Relaxed structures from a DFT study of Mg on Zn's site next to N on O's site in InGaZnO4 (P2/m)

They can include metastable forms and reference structures, such as a clean host or a free molecule. Learned potentials proposed many of the starting structures, and made any amorphous part.

A periodic cell (Ga24In24MgNO95Zn23, charge +2, net moment 1 μB), relaxed in HSE06:
168
Lattice="-6.6269 -7.6318 8.5523 -6.6422 7.5823 -8.6074 -3.3892 -9.5682 -8.6349" pbc="T T T"
O -9.963 -1.955 -14.924
Ga -8.346 -2.926 -14.729
O -13.348 -5.808 -12.819
O -8.366 -2.902 -12.796
O -10.029 -0.044 -12.775
O -9.996 -5.78 -12.679
O -6.661 -5.802 -12.72
O -11.649 -2.912 -12.673
O -8.355 2.843 -12.682
In -11.674 -4.836 -11.69
In -8.369 -4.807 -11.675
In -10.009 -1.971 -11.663
In -6.713 -1.893 -11.681
In -8.346 0.927 -11.662
O -11.701 -6.757 -10.695
O -6.769 -3.779 -10.698
O -8.385 -0.986 -10.671
O -8.337 -6.758 -10.596
O -10.015 -3.88 -10.556
N -4.986 -5.836 -9.994
O -4.926 -5.015 -8.858
Ga -15.006 -6.784 -8.656
Zn -11.682 -6.741 -8.706
Zn -6.779 -3.822 -8.742
Zn -8.346 -1 -8.69
Ga -13.364 -9.623 -8.644
Ga -8.371 -6.769 -8.645
Ga -10.026 -3.891 -8.618
Ga -11.673 -1.04 -8.585
Ga -5.024 -0.99 -8.612
Zn -9.978 1.849 -8.642
Ga -6.682 1.866 -8.595
Ga -8.32 4.711 -8.573
O -6.782 -7.767 -8.457
O -13.398 -7.738 -8.459
O -8.412 -4.885 -8.447
O -10.051 -2.009 -8.41
O -6.707 3.745 -8.381
O -9.972 -7.669 -8.345
Mg -5.054 -6.955 -8.323
O -11.628 -4.801 -8.31
O -6.622 -1.928 -8.307
O -8.267 0.925 -8.291
O -3.535 -3.953 -6.612
O -13.393 -9.61 -6.5
O -6.733 -9.609 -6.465
O -15.031 -6.761 -6.483
O -8.373 -6.762 -6.484
O -10.023 -3.912 -6.471
O -6.537 -3.894 -6.489
O -11.685 -1.058 -6.469
O -5.047 -1.038 -6.457
O -9.94 -9.541 -6.369
O -11.6 -6.698 -6.383
O -4.971 -6.657 -6.368
O -13.275 -3.838 -6.358
O -9.898 1.892 -6.353
O -6.706 1.851 -6.443
O -8.345 4.703 -6.431
O -8.245 -0.983 -6.348
Ga -8.338 -10.526 -6.166
Ga -9.989 -7.664 -6.184
Ga -11.647 -4.813 -6.179
Ga -6.639 -1.968 -6.173
O -4.904 4.758 -6.247
Zn -11.671 -10.511 -6.149
Zn -13.315 -7.678 -6.105
Ga -3.312 -7.672 -6.074
Zn -8.32 -4.83 -6.091
Zn -9.968 -1.97 -6.087
Zn -3.354 -1.964 -6.075
Ga -8.288 0.907 -6.147
Zn -5.015 0.907 -6.106
Zn -5.036 -10.521 -6.044
Zn -6.733 -7.712 -5.994
Zn -6.637 3.78 -6.034
Ga -5.018 -4.822 -5.921
O -8.331 -10.512 -4.232
O -11.645 -10.422 -4.151
O -9.984 -7.629 -4.239
O -11.652 -4.809 -4.237
O -6.661 -2.012 -4.231
O -13.293 -1.945 -4.204
O -8.309 0.898 -4.202
O -13.303 -7.627 -4.119
O -6.623 -7.628 -4.055
O -8.268 -4.782 -4.108
O -5.01 -4.803 -4.092
O -9.944 -1.95 -4.101
O -3.319 -1.945 -4.078
O -11.532 0.874 -4.114
O -5.047 0.884 -4.112
O -10.042 -13.419 -4.048
In -11.676 -12.287 -3.23
In -3.451 1.834 -3.17
In -8.337 -12.417 -3.112
In -6.678 -9.567 -3.071
In -9.973 -9.508 -3.143
In -11.65 -6.699 -3.112
In -8.322 -6.689 -3.102
In -13.3 -3.863 -3.121
In -9.978 -3.86 -3.126
In -11.606 -1.025 -3.08
In -8.311 -1.006 -3.102
In -5.018 -1.019 -3.103
In -9.93 1.853 -3.066
In -6.67 1.862 -3.069
In -5.01 -6.716 -2.964
In -6.681 -3.845 -3.001
In -3.327 -3.816 -2.975
In -1.677 -0.963 -3.045
O -6.701 -11.484 -2.086
O -8.339 -8.587 -2.098
O -9.996 -5.757 -2.107
O -11.645 -2.934 -2.099
O -6.672 -0.072 -2.084
O -8.367 -14.35 -2
O -9.9 -11.356 -2.035
O -11.64 -8.596 -1.99
O -13.3 -5.751 -1.988
O -3.363 -5.741 -2.022
O -5.027 -2.889 -2.04
O -9.954 -0.056 -1.953
O -3.341 -0.001 -1.978
O -5.019 -8.619 -1.92
O -6.679 -5.748 -1.919
O -8.33 -2.897 -1.948
O -1.664 -2.854 -1.92
Zn -6.674 -11.459 -0.106
Ga -9.923 -11.446 -0.138
Zn -8.324 -8.583 -0.128
Zn -9.978 -5.752 -0.137
Zn -11.613 -2.93 -0.118
Zn -5.002 -2.896 -0.051
Zn -13.249 -0.097 -0.11
Zn -6.643 -0.038 -0.098
Ga -6.681 -5.755 0.017
Ga -8.328 -2.903 -0.014
Ga -3.357 -0.064 -0.016
O -8.388 -12.478 0.142
O -10.027 -9.593 0.175
O -11.685 -6.738 0.175
O -5.073 -6.728 0.208
O -6.726 -3.877 0.219
O -8.358 -1.031 0.215
O -1.725 -0.985 0.184
O -9.925 -15.327 0.274
O -6.655 -9.522 0.31
O -8.288 -6.663 0.339
O -9.909 -3.838 0.333
O -3.284 -3.786 0.318
O -11.562 -1.005 0.293
O -4.944 -0.963 0.316
O -6.687 -5.773 2.208
O -8.338 -2.905 2.223
O -8.269 -8.548 2.329
O -9.909 -5.72 2.346
O -4.926 -2.849 2.3
Zn -8.357 -12.409 2.488
Ga -6.654 -9.537 2.457
Ga -8.298 -6.673 2.455
Zn -4.958 -6.7 2.505
Ga -9.928 -3.839 2.46
Ga -3.299 -3.81 2.48
Zn -6.637 -3.832 2.556
O -8.295 -6.579 4.5
In -6.51 -5.772 5.437
O -6.653 -7.609 6.501

A periodic cell (Ga24In24MgNO95Zn23, charge +3, net moment 2 μB), relaxed in HSE06:
168
Lattice="-6.6269 -7.6318 8.5523 -6.6422 7.5823 -8.6074 -3.3892 -9.5682 -8.6349" pbc="T T T"
O -9.972 -1.846 -15.087
Ga -8.351 -2.902 -14.748
O -13.347 -5.8 -12.827
O -8.394 -2.878 -12.817
O -9.991 -5.777 -12.696
O -6.613 -5.828 -12.683
O -11.626 -2.884 -12.689
O -10.012 -0.053 -12.694
O -8.332 2.782 -12.67
In -11.669 -4.831 -11.716
In -8.364 -4.817 -11.699
In -6.714 -1.895 -11.703
In -10.012 -1.985 -11.583
In -8.325 0.923 -11.563
O -11.686 -6.744 -10.707
O -6.701 -3.853 -10.741
O -8.337 -6.755 -10.62
O -10 -3.897 -10.557
O -8.356 -1.018 -10.646
Ga -14.852 -6.656 -8.721
Zn -11.653 -6.718 -8.728
Ga -8.421 -6.741 -8.673
Zn -6.714 -3.804 -8.746
Zn -8.34 -1.002 -8.653
Ga -10.01 -3.888 -8.606
Ga -11.672 -1.04 -8.567
Ga -5.032 -0.998 -8.605
Ga -6.669 1.862 -8.572
Ga -8.332 4.69 -8.575
O -13.367 -7.724 -8.456
O -6.819 -7.71 -8.497
O -8.385 -4.867 -8.462
O -5.01 -4.719 -8.429
O -10.05 -2.008 -8.427
O -6.702 3.749 -8.363
O -9.985 -7.66 -8.338
O -11.625 -4.792 -8.321
O -6.631 -1.917 -8.294
O -8.266 0.932 -8.301
Mg -5.381 -6.532 -8.245
O -15.171 -6.82 -6.689
O -13.403 -9.59 -6.524
O -6.738 -9.582 -6.482
O -8.381 -6.749 -6.473
O -10.022 -3.914 -6.48
O -3.42 -3.883 -6.455
O -11.678 -1.077 -6.467
O -9.936 -9.53 -6.385
O -11.617 -6.697 -6.377
O -4.942 -6.667 -6.364
O -13.274 -3.863 -6.365
O -5.043 -1.045 -6.445
O -6.703 1.853 -6.445
O -8.341 4.728 -6.43
O -6.592 -3.842 -6.329
O -8.254 -0.97 -6.341
O -9.886 1.901 -6.35
Zn -11.67 -10.495 -6.168
Ga -8.342 -10.519 -6.165
Ga -9.997 -7.656 -6.171
Ga -11.641 -4.814 -6.175
O -4.889 4.774 -6.226
Zn -5.039 -10.495 -6.057
Zn -13.348 -7.664 -6.127
Zn -8.322 -4.819 -6.064
Zn -9.96 -1.976 -6.072
Ga -6.646 -1.946 -6.139
Ga -8.286 0.913 -6.138
Zn -5.013 0.898 -6.108
Zn -6.763 -7.707 -5.955
Ga -4.99 -4.734 -5.997
Zn -3.342 -1.934 -6.028
Zn -6.633 3.787 -6.047
Ga -3.372 -7.649 -5.909
O -8.345 -10.511 -4.218
O -11.65 -10.391 -4.176
O -9.989 -7.643 -4.23
O -11.642 -4.816 -4.233
O -13.287 -1.975 -4.21
O -6.661 -1.975 -4.192
O -8.292 0.894 -4.197
O -13.346 -7.614 -4.147
O -8.285 -4.806 -4.082
O -4.997 -4.827 -4.126
O -9.918 -1.973 -4.089
O -11.469 0.832 -4.14
O -5.059 0.861 -4.114
O -10.081 -13.437 -4.001
O -6.621 -7.632 -4.034
O -3.316 -1.933 -4.035
In -11.664 -12.26 -3.264
In -3.458 1.793 -3.204
In -8.34 -12.418 -3.114
In -6.676 -9.565 -3.064
In -9.987 -9.52 -3.111
In -11.654 -6.71 -3.128
In -8.333 -6.703 -3.081
In -13.291 -3.881 -3.12
In -9.969 -3.881 -3.104
In -6.671 -3.851 -3.054
In -11.575 -1.064 -3.095
In -8.297 -1.009 -3.077
In -5.018 -1.024 -3.061
In -9.898 1.848 -3.086
In -6.663 1.861 -3.075
In -3.33 -3.836 -3.014
In -1.668 -0.992 -3.028
In -5.022 -6.697 -2.938
O -6.697 -11.482 -2.098
O -8.348 -8.607 -2.082
O -10.005 -5.779 -2.09
O -11.634 -2.956 -2.087
O -6.668 -0.057 -2.056
O -8.296 -14.353 -2.026
O -10.019 -11.46 -2.048
O -11.665 -8.601 -2
O -13.276 -5.759 -1.966
O -3.369 -5.737 -2
O -5.028 -2.918 -2.042
O -3.33 0.008 -1.963
O -5.027 -8.611 -1.903
O -6.685 -5.742 -1.916
O -8.313 -2.912 -1.94
O -1.661 -2.887 -1.916
O -9.942 -0.058 -1.942
O -10.887 -14.812 -1.27
N -10.149 -15.205 -0.351
Zn -13.265 -0.259 -0.156
Ga -10.036 -11.456 -0.09
Zn -6.663 -11.425 -0.114
Zn -8.339 -8.593 -0.101
Zn -9.974 -5.765 -0.128
Zn -11.596 -2.958 -0.116
Zn -5.003 -2.891 -0.063
Zn -6.636 -0.036 -0.078
Ga -6.679 -5.75 0
Zn -3.337 -5.726 -0.015
Ga -8.315 -2.911 -0.026
Ga -9.96 -0.058 -0.016
Ga -3.359 -0.023 -0.012
O -8.403 -12.411 0.106
O -10.041 -9.594 0.14
O -11.675 -6.746 0.193
O -5.081 -6.721 0.233
O -8.354 -1.043 0.229
O -1.746 -0.998 0.175
O -6.654 -9.514 0.319
O -6.721 -3.884 0.261
O -3.296 -3.782 0.346
O -11.555 -1.015 0.296
O -4.931 -0.96 0.317
O -8.272 -6.655 0.362
O -9.892 -3.844 0.354
O -8.262 -8.554 2.317
O -6.678 -5.775 2.299
O -8.335 -2.893 2.27
O -4.934 -2.838 2.327
O -9.907 -5.718 2.375
Zn -8.344 -12.428 2.508
Ga -6.655 -9.555 2.456
Ga -8.293 -6.681 2.452
Zn -4.94 -6.713 2.472
Ga -9.915 -3.839 2.458
Zn -6.638 -3.826 2.547
Ga -3.298 -3.796 2.475
O -8.299 -6.638 4.492
In -6.482 -5.844 5.288
O -6.596 -7.668 6.479

A periodic cell (Ga24In24MgNO95Zn23, charge +1), relaxed in HSE06:
168
Lattice="-6.6269 -7.6318 8.5523 -6.6422 7.5823 -8.6074 -3.3892 -9.5682 -8.6349" pbc="T T T"
O -9.966 -1.867 -14.966
Ga -8.36 -2.893 -14.75
O -13.296 -5.776 -12.869
O -8.365 -2.906 -12.79
O -9.966 -5.779 -12.689
O -6.592 -5.834 -12.68
O -11.627 -2.898 -12.687
O -10.031 -0.058 -12.682
O -8.323 2.78 -12.667
In -11.66 -4.835 -11.711
In -8.339 -4.826 -11.68
In -6.7 -1.928 -11.687
In -10.008 -1.987 -11.609
In -8.331 0.908 -11.591
O -11.671 -6.754 -10.715
O -6.674 -3.886 -10.693
O -8.311 -6.753 -10.589
O -9.993 -3.896 -10.556
O -8.353 -1.029 -10.645
Ga -13.388 -9.603 -8.661
Zn -11.716 -6.745 -8.73
Zn -6.707 -3.837 -8.696
Zn -8.338 -1.007 -8.658
Ga -6.718 -9.575 -8.629
Ga -8.402 -6.743 -8.633
Ga -10.023 -3.896 -8.61
Ga -11.678 -1.04 -8.58
Ga -5.031 -1.006 -8.595
Ga -6.665 1.866 -8.581
Ga -8.308 4.726 -8.591
O -13.443 -7.716 -8.46
O -6.804 -7.699 -8.428
O -8.4 -4.864 -8.44
O -10.055 -2.012 -8.419
O -6.693 3.75 -8.381
O -9.996 -7.647 -8.336
Mg -5.174 -6.651 -8.329
O -11.628 -4.81 -8.329
O -5.018 -4.728 -8.269
O -6.63 -1.924 -8.29
O -8.264 0.935 -8.3
O -15.155 -6.821 -6.559
O -13.396 -9.6 -6.498
O -6.738 -9.589 -6.453
O -8.41 -6.746 -6.453
O -10.043 -3.913 -6.474
O -11.687 -1.064 -6.473
O -9.948 -9.54 -6.383
O -11.635 -6.711 -6.37
O -13.275 -3.879 -6.381
O -3.405 -3.868 -6.411
O -5.05 -1.03 -6.432
O -9.891 1.901 -6.355
O -6.696 1.857 -6.443
O -8.314 4.728 -6.446
O -4.983 -6.671 -6.321
O -6.63 -3.816 -6.298
O -8.26 -0.963 -6.348
Ga -8.341 -10.517 -6.169
Ga -10.016 -7.663 -6.167
Ga -11.653 -4.83 -6.18
O -4.883 4.778 -6.218
Zn -11.682 -10.505 -6.14
Zn -5.021 -10.492 -6.074
Zn -13.387 -7.663 -6.134
Zn -8.34 -4.815 -6.057
Ga -5.009 -4.745 -6.074
Zn -9.971 -1.973 -6.086
Ga -6.654 -1.935 -6.123
Ga -8.286 0.921 -6.148
Zn -5.004 0.911 -6.082
Zn -6.746 -7.682 -5.995
Zn -3.341 -1.931 -6.032
Zn -6.62 3.792 -6.044
Ga -3.398 -7.637 -5.928
O -13.289 -2.015 -4.252
O -8.354 -10.517 -4.219
O -9.998 -7.664 -4.222
O -11.642 -4.831 -4.235
O -5.01 -4.812 -4.154
O -6.661 -1.951 -4.179
O -8.276 0.896 -4.206
O -10.055 -13.417 -4.057
O -11.642 -10.454 -4.144
O -13.33 -7.645 -4.129
O -8.294 -4.809 -4.073
O -9.913 -1.971 -4.104
O -11.521 0.867 -4.138
O -5.011 0.892 -4.089
O -6.642 -7.638 -4.041
O -3.314 -1.917 -4.04
In -11.626 -12.33 -3.179
In -8.326 -12.424 -3.138
In -6.674 -9.568 -3.074
In -9.991 -9.546 -3.097
In -11.657 -6.723 -3.126
In -8.336 -6.712 -3.071
In -13.293 -3.886 -3.122
In -9.972 -3.881 -3.101
In -6.666 -3.849 -3.059
In -11.585 -1.059 -3.138
In -8.302 -1.001 -3.061
In -5.004 -1.008 -3.051
In -1.655 -0.994 -3.05
In -3.389 1.802 -3.128
In -9.895 1.857 -3.129
In -6.637 1.867 -3.063
In -5.03 -6.691 -2.964
In -3.334 -3.839 -3.047
O -8.202 -14.295 -2.111
O -6.693 -11.477 -2.103
O -8.353 -8.622 -2.079
O -10.013 -5.786 -2.09
O -11.631 -2.958 -2.107
O -6.66 -0.049 -2.052
O -10.012 -11.47 -2.007
O -11.66 -8.617 -1.989
O -13.28 -5.77 -1.972
O -3.371 -5.735 -2.013
O -5.019 -2.911 -2.049
O -9.95 -0.054 -1.965
O -5.028 -8.613 -1.911
O -6.684 -5.741 -1.916
O -8.314 -2.906 -1.945
O -1.668 -2.893 -1.929
O -3.322 -0.001 -1.948
O -10.919 -14.717 -1.47
N -10.112 -15.189 -0.249
Ga -8.417 -14.332 -0.184
Zn -6.698 -11.477 -0.114
Zn -8.343 -8.605 -0.095
Zn -9.981 -5.752 -0.118
Zn -11.615 -2.897 -0.134
Zn -4.993 -2.876 -0.067
Zn -6.643 -0.025 -0.068
Ga -10.029 -11.493 -0.05
Ga -6.684 -5.745 0.022
Zn -3.337 -5.719 -0.032
Ga -8.325 -2.894 -0.016
O -8.417 -12.456 0.13
O -10.048 -9.611 0.158
O -11.681 -6.752 0.188
O -5.072 -6.724 0.214
O -6.718 -3.862 0.225
O -8.376 -1.017 0.206
O -1.722 -0.977 0.19
O -6.651 -9.537 0.312
O -8.286 -6.666 0.327
O -9.916 -3.823 0.326
O -3.276 -3.771 0.338
O -11.597 -0.976 0.307
O -4.923 -0.939 0.315
O -6.688 -5.762 2.186
O -8.336 -2.895 2.208
O -8.26 -8.55 2.292
O -9.903 -5.706 2.327
O -4.924 -2.834 2.3
Ga -6.658 -9.57 2.43
Ga -3.279 -3.785 2.449
Zn -8.344 -12.461 2.492
Ga -8.29 -6.675 2.466
Zn -4.963 -6.696 2.493
Ga -9.915 -3.832 2.458
Zn -6.634 -3.823 2.555
O -8.286 -6.636 4.456
In -6.501 -5.81 5.471
O -6.596 -7.771 6.428
Zn -6.641 -7.585 8.419

A periodic cell (Ga24In24MgNO95Zn23, charge +2, net moment 1 μB), relaxed in HSE06:
168
Lattice="-6.6269 -7.6318 8.5523 -6.6422 7.5823 -8.6074 -3.3892 -9.5682 -8.6349" pbc="T T T"
O -9.951 -1.942 -14.987
Ga -8.298 -2.935 -14.651
O -13.334 -5.787 -12.837
O -6.714 -5.76 -12.793
O -8.375 -2.907 -12.759
O -10.008 -0.101 -12.761
O -10.023 -5.751 -12.694
O -8.319 2.775 -12.669
O -11.63 -2.912 -12.632
In -11.679 -4.845 -11.652
In -8.373 -4.827 -11.662
In -10.005 -1.976 -11.586
In -6.687 -1.944 -11.622
In -8.335 0.888 -11.632
O -11.715 -6.763 -10.692
O -6.731 -3.87 -10.662
O -8.383 -6.726 -10.575
O -8.365 -1.019 -10.627
O -10.019 -3.884 -10.527
Ga -6.796 -9.522 -8.694
Zn -11.683 -6.734 -8.7
Zn -5.025 -6.702 -8.715
Zn -6.695 -3.862 -8.675
Ga -8.315 4.596 -8.651
Ga -8.388 -6.716 -8.631
Ga -10.034 -3.888 -8.584
Zn -8.34 -1.002 -8.642
Ga -5.03 -1.003 -8.578
Ga -6.674 1.832 -8.576
O -13.404 -7.738 -8.492
O -6.763 -7.671 -8.466
Mg -16.429 -9.49 -8.392
O -8.414 -4.849 -8.411
O -10.079 -1.994 -8.386
O -6.69 3.716 -8.415
O -9.976 -7.65 -8.32
O -11.647 -4.798 -8.3
O -4.981 -4.778 -8.31
O -6.63 -1.927 -8.294
O -8.296 0.945 -8.272
O -6.665 -9.63 -6.553
O -13.378 -9.619 -6.484
O -15.025 -6.788 -6.49
O -8.375 -6.768 -6.466
O -10.04 -3.917 -6.463
O -8.346 4.765 -6.509
O -9.934 -9.55 -6.372
O -11.611 -6.701 -6.361
O -4.946 -6.696 -6.361
O -3.403 -3.896 -6.448
O -11.682 -1.034 -6.36
O -5.066 -1.01 -6.44
O -6.719 1.863 -6.428
O -13.248 -3.816 -6.285
O -6.614 -3.828 -6.348
O -8.259 -0.958 -6.349
O -9.943 1.89 -6.275
O -4.922 4.782 -6.308
Ga -8.313 -10.509 -6.194
Ga -9.989 -7.669 -6.169
Ga -5.007 -4.803 -6.156
Zn -11.655 -10.528 -6.093
Zn -13.317 -7.689 -6.068
Zn -6.67 -7.681 -6.09
Ga -11.646 -4.819 -6.142
Zn -8.324 -4.828 -6.077
Zn -9.957 -1.977 -6.108
Zn -3.369 -1.952 -6.102
Ga -6.655 -1.944 -6.147
Ga -8.313 0.925 -6.129
Zn -5.002 0.93 -6.054
Ga -3.343 -7.605 -6.04
Zn -6.65 3.798 -6.041
Zn -5.034 -10.522 -5.935
O -10.003 -13.26 -4.163
O -8.313 -10.491 -4.248
O -10.002 -7.674 -4.224
O -11.646 -4.827 -4.197
O -5.033 -4.836 -4.208
O -6.679 -1.962 -4.203
O -8.343 0.906 -4.187
O -11.655 -10.494 -4.109
O -13.299 -7.679 -4.087
O -6.647 -7.673 -4.104
O -8.297 -4.82 -4.092
O -9.882 -2.008 -4.118
O -3.415 -1.982 -4.112
O -13.302 -1.897 -4.111
O -4.994 0.948 -4.077
O -11.738 0.836 -3.938
In -11.511 -1.112 -3.182
In -1.816 -1.049 -3.174
In -11.69 -12.394 -3.114
In -8.335 -12.38 -3.132
In -9.997 -9.568 -3.115
In -6.683 -9.557 -3.065
In -11.647 -6.736 -3.089
In -8.331 -6.732 -3.117
In -5.031 -6.718 -3.073
In -13.308 -3.902 -3.093
In -9.957 -3.906 -3.076
In -6.67 -3.863 -3.083
In -3.388 -3.891 -3.091
In -8.293 -1.007 -3.074
In -5.049 -0.992 -3.094
In -9.968 1.865 -3.067
In -6.658 1.881 -3.079
In -3.353 1.896 -3.061
O -11.689 -14.349 -2.159
O -6.71 -11.468 -2.08
O -8.357 -8.627 -2.087
O -9.991 -5.805 -2.08
O -3.397 -5.786 -2.058
O -11.645 -2.925 -2.106
O -5.039 -2.918 -2.07
O -6.686 -0.034 -2.075
O -8.37 -14.306 -2.044
O -9.992 -11.464 -1.988
O -11.636 -8.628 -1.964
O -13.295 -5.792 -1.966
O -6.675 -5.772 -1.958
O -1.738 -2.962 -1.992
O -9.976 -0.066 -1.995
O -3.418 -0.022 -2.005
O -5.034 -8.6 -1.923
O -8.314 -2.917 -1.944
O -0.881 -0.53 -1.17
N -1.706 -0.993 -0.207
Ga -8.338 -14.299 -0.081
Zn -6.681 -11.441 -0.098
Zn -8.332 -8.609 -0.117
Zn -9.964 -5.781 -0.101
Zn -3.368 -5.763 -0.081
Zn -11.602 -2.915 -0.11
Zn -4.987 -2.886 -0.095
Zn -6.645 -0.014 -0.091
Ga -10.005 -11.487 -0.046
Ga -5.037 -8.602 0.005
Ga -6.677 -5.761 -0.041
Ga -8.326 -2.909 -0.004
Ga -9.925 -0.049 -0.036
O -9.926 -15.207 0.148
O -8.377 -12.441 0.165
O -10.031 -9.602 0.193
O -11.683 -6.75 0.192
O -5.086 -6.731 0.243
O -6.708 -3.895 0.219
O -11.496 -0.985 0.218
O -8.34 -1.019 0.174
O -6.633 -9.511 0.346
O -8.25 -6.687 0.347
O -9.918 -3.854 0.303
O -3.286 -3.834 0.322
O -4.94 -0.936 0.295
O -8.355 -2.888 2.129
O -4.896 -2.816 2.244
O -6.69 -5.751 2.276
O -9.878 -5.726 2.316
O -8.26 -8.572 2.354
Zn -8.319 -12.423 2.511
Ga -6.645 -9.527 2.471
Ga -8.275 -6.692 2.467
Ga -9.933 -3.838 2.452
Zn -6.63 -3.787 2.475
Ga -3.297 -3.796 2.459
Zn -5.002 -6.682 2.572
O -8.243 -6.738 4.492
In -6.663 -5.559 5.396

A periodic cell (Ga24In24MgNO95Zn23, net moment 1 μB), relaxed in HSE06:
168
Lattice="-6.6269 -7.6318 8.5523 -6.6422 7.5823 -8.6074 -3.3892 -9.5682 -8.6349" pbc="T T T"
Mg -9.918 -1.927 -16.954
O -9.914 -1.926 -14.937
O -13.331 -5.788 -12.837
O -6.71 -5.776 -12.795
O -8.353 -2.919 -12.771
O -10.007 -0.081 -12.775
O -10.011 -5.758 -12.703
O -11.629 -2.907 -12.657
O -8.322 2.773 -12.685
In -11.675 -4.838 -11.687
In -8.363 -4.832 -11.676
In -8.337 0.889 -11.651
In -10.002 -1.973 -11.628
In -6.681 -1.961 -11.644
O -11.7 -6.753 -10.698
O -6.719 -3.883 -10.665
O -8.359 -1.025 -10.651
O -8.378 -6.728 -10.575
O -10.008 -3.883 -10.548
Zn -11.665 -6.738 -8.711
Zn -5.032 -6.739 -8.692
Zn -6.693 -3.873 -8.68
Zn -8.346 -1.005 -8.665
Ga -13.313 -9.609 -8.647
Ga -14.976 -6.734 -8.649
Ga -8.371 -6.74 -8.633
Ga -10.021 -3.885 -8.605
Ga -5.04 -1.003 -8.585
Ga -6.688 1.859 -8.59
O -13.378 -7.728 -8.434
O -6.766 -7.711 -8.434
O -8.412 -4.863 -8.413
O -10.066 -2.001 -8.414
O -6.722 3.738 -8.403
O -9.966 -7.661 -8.318
O -11.624 -4.802 -8.309
O -4.985 -4.795 -8.299
O -6.639 -1.933 -8.297
O -8.29 0.934 -8.295
O -13.342 -9.619 -6.455
O -6.69 -9.633 -6.476
O -15 -6.77 -6.468
O -8.378 -6.759 -6.453
O -10.035 -3.893 -6.457
O -8.353 4.755 -6.454
O -9.93 -9.549 -6.351
O -11.587 -6.693 -6.353
O -3.414 -3.886 -6.439
O -11.692 -1.033 -6.443
O -5.074 -1.013 -6.443
O -6.719 1.862 -6.446
O -4.959 -6.688 -6.334
O -13.24 -3.827 -6.334
O -6.621 -3.826 -6.348
O -8.274 -0.96 -6.348
O -9.919 1.903 -6.33
O -4.92 4.775 -6.296
Ga -8.314 -10.521 -6.183
Ga -9.979 -7.672 -6.157
Ga -11.635 -4.813 -6.15
Ga -14.915 -10.558 -6.135
Zn -11.637 -10.546 -6.087
Zn -13.297 -7.684 -6.076
Zn -6.676 -7.694 -6.088
Ga -3.332 -7.602 -6.08
Zn -8.332 -4.823 -6.068
Ga -5.014 -4.803 -6.146
Zn -9.985 -1.956 -6.064
Ga -6.667 -1.943 -6.148
Zn -3.366 -1.941 -6.08
Ga -8.31 0.927 -6.141
Zn -5.01 0.933 -6.068
Zn -6.66 3.802 -6.061
Zn -5.008 -10.504 -6.001
O -8.335 -10.522 -4.224
O -10 -7.678 -4.211
O -11.65 -4.823 -4.209
O -5.042 -4.822 -4.201
O -6.695 -1.957 -4.206
O -13.321 -1.937 -4.178
O -8.321 0.914 -4.201
O -9.997 -13.373 -4.11
O -11.638 -10.531 -4.099
O -13.287 -7.683 -4.092
O -6.66 -7.662 -4.09
O -8.316 -4.801 -4.082
O -3.387 -1.955 -4.098
O -9.965 -1.948 -4.079
O -11.619 0.91 -4.06
O -5.004 0.952 -4.096
In -11.672 -12.445 -3.106
In -8.343 -12.422 -3.119
In -9.995 -9.583 -3.103
In -6.685 -9.566 -3.078
In -11.648 -6.729 -3.091
In -8.336 -6.721 -3.093
In -5.031 -6.715 -3.067
In -13.316 -3.887 -3.106
In -9.987 -3.867 -3.078
In -6.681 -3.856 -3.067
In -3.383 -3.877 -3.096
In -11.619 -1.017 -3.076
In -8.323 -0.993 -3.078
In -5.048 -0.987 -3.105
In -1.778 -1.025 -3.098
In -9.953 1.873 -3.076
In -6.652 1.88 -3.081
In -3.348 1.88 -3.066
O -11.707 -14.373 -2.126
O -6.705 -11.48 -2.088
O -8.36 -8.633 -2.086
O -10.005 -5.784 -2.084
O -3.393 -5.778 -2.064
O -11.666 -2.93 -2.089
O -5.044 -2.908 -2.077
O -6.693 -0.038 -2.079
O -8.335 -14.314 -1.984
O -9.995 -11.485 -1.979
O -11.642 -8.634 -1.971
O -13.298 -5.787 -1.979
O -6.679 -5.763 -1.953
O -1.744 -2.998 -1.998
O -9.946 -0.031 -1.952
O -3.469 -0.005 -2.006
O -5.027 -8.606 -1.939
O -8.326 -2.9 -1.95
O -0.86 -0.496 -1.27
Zn -6.675 -11.456 -0.106
Zn -8.337 -8.615 -0.104
Zn -9.979 -5.761 -0.102
Zn -3.354 -5.73 -0.082
Zn -11.63 -2.895 -0.103
Zn -4.988 -2.877 -0.095
Ga -1.691 -2.875 -0.066
Zn -6.624 -0.025 -0.097
Ga -3.336 -0.022 -0.074
Ga -10.013 -11.496 -0.039
Ga -5.033 -8.606 0.002
Ga -6.681 -5.757 -0.011
Ga -8.321 -2.904 -0.006
N -1.644 -0.945 -0.048
O -8.384 -12.443 0.182
O -10.052 -9.611 0.178
O -11.7 -6.749 0.173
O -5.07 -6.725 0.205
O -6.708 -3.878 0.192
O -8.329 -1.021 0.199
O -9.924 -15.219 0.256
O -6.632 -9.526 0.302
O -8.276 -6.683 0.3
O -9.924 -3.827 0.298
O -3.284 -3.8 0.32
O -11.499 -0.967 0.298
O -4.929 -0.939 0.318
O -8.339 -2.911 2.149
O -6.7 -5.765 2.166
O -8.265 -8.575 2.267
O -9.896 -5.721 2.266
O -4.916 -2.833 2.271
Ga -9.935 -3.839 2.448
Zn -8.317 -12.409 2.502
Ga -6.649 -9.533 2.462
Ga -8.29 -6.696 2.456
Zn -4.989 -6.674 2.54
Zn -6.628 -3.824 2.534
Ga -3.295 -3.789 2.451
O -8.285 -6.73 4.427
In -6.637 -5.704 5.518
